Task: estimate the LAK on r²SCAN geometries result for a Zn atom (bonded to 4 O; 3.61 Å from the defect) at an O vacancy (charge 0; the missing O was bonded to 2 Ga and 1 Zn; nearest metals Ga at 1.4 Å, Zn at 1.4 Å, Ga at 2.1 Å, Zn at 3.5 Å and Zn at 3.6 Å) in amorphous InGaZnO4 cooled from the melt at 3 K/ps (remark: such values missed their lab check; a learned potential made the glass).
Answer: quadrupole coupling C_Q of ⁶⁷Zn 27.1 MHz

Task: estimate the LAK on r²SCAN geometries result for a Zn atom (bonded to 4 O; 3.20 Å from the defect) at interstitial H (charge -1; as H on metal; nearest metals Ga at 1.6 Å, Zn at 2.1 Å, In at 2.7 Å, Zn at 3.2 Å and Ga at 3.3 Å) in amorphous indium gallium zinc oxide with an atomic ratio of In:Ga:Zn = 1:3:6 (remark: such values missed their lab check; a learned potential made the glass; usually not the lowest form at this charge; includes a lasting rearrangement of the glass; the sign means little, as η is near 1).
Answer: quadrupole coupling C_Q of ⁶⁷Zn -20.1 MHz

Q: What does HSE06 on r²SCAN geometries give for a Zn atom (bonded to 4 O; 3.87 Å from the defect) at an O vacancy holding one H (charge +1; as H on metal; the missing O was bonded to 1 Ga and 2 Zn; nearest metals Ga at 1.7 Å, Zn at 1.9 Å, Zn at 2.9 Å, Ga at 3.4 Å and Zn at 3.4 Å) in amorphous In-Ga-Zn oxide (In:Ga:Zn = 1:1:4) (remark: such values missed their lab check; a learned potential made the glass)?
A: The quadrupole coupling C_Q of ⁶⁷Zn is -20.8 MHz.

Task: estimate the HSE06 on r²SCAN geometries result for a Zn atom (bonded to 3 O and 1 H; to 4 O without the defect; 1.70 Å from the defect) at an O vacancy holding two H (charge +2; as one H on metal and a hydroxyl; the missing O was bonded to 1 In and 3 Zn; nearest metals Zn at 1.9 Å, Zn at 1.9 Å, In at 2.4 Å, Zn at 2.5 Å and Zn at 3.0 Å) in indium zinc oxide (amorphous, 1 In per 3 Zn) (remark: such values missed their lab check; a learned potential made the glass).
Answer: quadrupole coupling C_Q of ⁶⁷Zn -12.6 MHz